Computed values

compound & symmetry & method & formation energy [eV/atom] \\
\hline
Sr2BiSbO6 & R-3, rhombohedral & SCAN+rVV10 & -2.3 \\
RbK2P & Fm-3m, cubic & MACE-MPA-0+D3(BJ) (machine-learned potential) & -0.2 \\